Calculated properties

Crystal	Symmetry	System	lab value	Functional	Remark	ΔHf [eV per atom]
As2 Ba2 Mg2 O1	I4/mmm	-	-	MACE-MPA-0 (machine-learned potential)	-	-1.42
Fe6CoPt2Ru	P4mm	-	-	SevenNet-0 (machine-learned potential)	-	-0.09
strontium pyrotantalate (Sr2Ta2O7)	C2/m	-	-	MS2	doubtful: it includes the strain energy of another functional's geometry	-3.10
LaZnPS	R-3m	-	-	DFT-r2SCAN	-	-1.38
Ir1 Se4 Sn1	P2/m	-	-	DFT (LDA)	doubtful: it includes the strain energy of another functional's geometry	-0.32
Cd1 Ge1 Li2	Fm-3m	-	-	SevenNet-0 (machine-learned potential)	-	-0.28
Hf2 Mo1 Se8 Zr1	C2/m	-	-	PET-OMat-S (machine-learned potential)	doubtful: it includes the strain energy of another functional's geometry	-1.06
Au2 Sc3 Sn2 Zn2	Cm	-	-	optB88-vdW	doubtful: it includes the strain energy of another functional's geometry	-0.59
Au1 Li1 Mn1	I4mm	-	-	DFT-PBEsol	-	-0.02
La1 Mg1 Ni2 Sb2	P-3m1	-	-	mBEEF	-	-0.74
Cd1 Cu2 Se3 Sn1 Te1	Ama2	-	-	DFT-r2SCAN	-	-0.39
Hf2 S3 Se3 Ta1	Cm	-	-	vdW-DF-C09	doubtful: it includes the strain energy of another functional's geometry	-1.40
Ge2Hg2STe3	P4/mmm	-	-	SevenNet-0 (machine-learned potential)	-	-0.07
F6 Ta1 Tl1	R-3m	-	-	DFT-HSE06	-	-3.06
Pd4 Si4 Ti3	Immm	-	-	DFT-r2SCAN	-	-0.74
Bi1 In5 Ni2 Pd2	P3m1	-	-	r2SCAN+rVV10	-	-0.27
Co2 Nb1 Pb1	Fm-3m	-	-	MACE-MPA-0 (machine-learned potential)	-	0.23
Sn1 Zr3	Cmcm	-	-	PET-MAD-S 1.6 (machine-learned potential)	-	-0.41
In4 N2 P1 Sb1	Amm2	-	-	DFT-PBEsol	-	0.17
Cu1 Pd1 Rh6	C2/m	C2/m ordering, 83% unlike pairs	-	PET-OMAD-S (machine-learned potential)	-	0.06
Co1 Fe1 La6 Sn2	I4mm	-	-	DFT-r2SCAN	doubtful: it includes the strain energy of another functional's geometry	-0.42
Ba1 Bi1 Se3	P-1	-	-	BEEF-vdW	doubtful: it includes the strain energy of another functional's geometry	-0.90
Br1 Cl7 Ga2 O2 Ta2	P1	-	-	DFT (LDA)	doubtful: it includes the strain energy of another functional's geometry	-1.88
CaVMnP2	I-4m2	-	-	DFT-r2SCAN	doubtful	-0.95
Al3 Ga1 Mn1	Imma	-	-	DFT-r2SCAN	doubtful: it includes the strain energy of another functional's geometry	-0.08
manganese disulfide (MnS2)	P-3m1	-	MnS2 (Pa-3): formation enthalpy -53.5 kcal/mol (298 K)	vdW-DF-cx	-	-0.78
Zr2IrNi3	R-3m	-	-	DFT-PBEsol	-	-0.58
Ge1 Pb2 Te4	P21/m	-	-	r2SCAN+SOC	doubtful: it includes the strain energy of another functional's geometry	-0.18
molybdenum diphosphide (MoP2)	Cmc21	-	-	DFT-PBEsol	-	-0.64
Ca1 Ga2 Ir2	P4/mbm	-	-	DFT-PBEsol	-	-0.52
Cu2 S2 Se1 Si1	Cc	-	-	DFT-r2SCAN	-	-0.48
C3 Ta1 Ti1 V1	Imm2	-	-	DFT-PBEsol	-	-0.71